With r2SCAN + spin-orbit coupling, we obtain for free carriers (electrons) in K2HgO2 (potassium mercury oxide) [I4/mmm] a largest ratio of power factor to scattering time at room temperature of 18 ×10¹⁰ W/(m K² s), a largest ratio of power factor to scattering time at 600 K of 35 ×10¹⁰ W/(m K² s) and a largest ratio of power factor to scattering time at 900 K of 52 ×10¹⁰ W/(m K² s).

Calculations on hole transport in TiNb(PO4)3 (titanium niobium phosphate) [R3c] with r2SCAN + spin-orbit coupling (remark: The holes are so heavy that they may hop rather than move in bands, which the calculation assumes) yield a largest ratio of power factor to scattering time at room temperature of 8.9 ×10¹⁰ W/(m K² s), a largest ratio of power factor to scattering time at 600 K of 11 ×10¹⁰ W/(m K² s) and a largest ratio of power factor to scattering time at 900 K of 12 ×10¹⁰ W/(m K² s).

Calculations on hole transport in Lu2ZnO4 (lutetium zinc oxide) [C2/m] with r2SCAN + spin-orbit coupling yield a largest ratio of power factor to scattering time at room temperature of 11 ×10¹⁰ W/(m K² s), a largest ratio of power factor to scattering time at 600 K of 19 ×10¹⁰ W/(m K² s) and a largest ratio of power factor to scattering time at 900 K of 21 ×10¹⁰ W/(m K² s).

Calculations on hole transport in kesterite-type CZGeS with r2SCAN + spin-orbit coupling (remark: The undoped crystal's own electrons and holes change the coefficient by 10 μV/K or more up to 10¹⁸ per cm³ at 900 K, and the second set's often at heavier doping and lower temperature too. Those values hang on the gap, and on giving electrons and holes the same relaxation time. r2SCAN usually makes a gap too narrow. HSE06 gives these bands a gap of 1.91 eV) yield a peak thermoelectric power factor per relaxation time at room temperature for a thermopower magnitude of 100 μV/K or more of 17 ×10¹⁰ W/(m K² s).

Calculations on hole transport in 2H-copper scandium oxide [P63/mmc] with HSE06 + spin-orbit coupling yield a largest ratio of power factor to scattering time at room temperature of 38 ×10¹⁰ W/(m K² s), a largest ratio of power factor to scattering time at 600 K of 67 ×10¹⁰ W/(m K² s) and a largest ratio of power factor to scattering time at 900 K of 82 ×10¹⁰ W/(m K² s).

Calculations on hole transport in La6Al2SiS14 [P3] with HSE06 + spin-orbit coupling yield a largest ratio of power factor to scattering time at room temperature of 5.1 ×10¹⁰ W/(m K² s), a largest ratio of power factor to scattering time at 600 K of 12 ×10¹⁰ W/(m K² s) and a largest ratio of power factor to scattering time at 900 K of 16 ×10¹⁰ W/(m K² s).

Calculations on holes in Ba(N3)2 [P21/m] with HSE06 + spin-orbit coupling yield a largest ratio of power factor to scattering time at room temperature of 6.1 ×10¹⁰ W/(m K² s), a largest ratio of power factor to scattering time at 600 K of 12 ×10¹⁰ W/(m K² s) and a largest ratio of power factor to scattering time at 900 K of 13 ×10¹⁰ W/(m K² s).

Calculations on electrons in Ba3MgNb2O9 [P-3m1] with r2SCAN + spin-orbit coupling yield a largest ratio of power factor to scattering time at room temperature of 24 ×10¹⁰ W/(m K² s), a largest ratio of power factor to scattering time at 600 K of 54 ×10¹⁰ W/(m K² s) and a largest ratio of power factor to scattering time at 900 K of 73 ×10¹⁰ W/(m K² s).

Calculations on electrons in Sr2Al2GeO7 [P21] with HSE06 + spin-orbit coupling yield a largest ratio of power factor to scattering time at room temperature of 2.7 ×10¹⁰ W/(m K² s), a largest ratio of power factor to scattering time at 600 K of 7.6 ×10¹⁰ W/(m K² s) and a largest ratio of power factor to scattering time at 900 K of 14 ×10¹⁰ W/(m K² s).

Calculations on free carriers (electrons) in ordered Mg0.5Cd0.5GeAs2 [I-4] with HSE06 + spin-orbit coupling yield a largest ratio of power factor to scattering time at room temperature of 4.8 ×10¹⁰ W/(m K² s), a largest ratio of power factor to scattering time at 600 K of 19 ×10¹⁰ W/(m K² s) and a largest ratio of power factor to scattering time at 900 K of 44 ×10¹⁰ W/(m K² s).

With HSE06 + spin-orbit coupling, we obtain for free carriers (electrons) in Ba3AlP3 (barium aluminum phosphide) [Cmce] a largest ratio of power factor to scattering time at room temperature of 3.7 ×10¹⁰ W/(m K² s), a largest ratio of power factor to scattering time at 600 K of 9.6 ×10¹⁰ W/(m K² s) and a largest ratio of power factor to scattering time at 900 K of 16 ×10¹⁰ W/(m K² s).

With r2SCAN + spin-orbit coupling, we obtain for free carriers (electrons) in cubic perovskite neodymium aluminum oxide [Pm-3m] a largest ratio of power factor to scattering time at room temperature of 5.4 ×10¹⁰ W/(m K² s), a largest ratio of power factor to scattering time at 600 K of 15 ×10¹⁰ W/(m K² s) and a largest ratio of power factor to scattering time at 900 K of 27 ×10¹⁰ W/(m K² s).